Computed values

C7Br5N [Pc]
functional: HSE06+D3
mean first-shell distance ⟨R⟩ for the Br site: 1.850 Å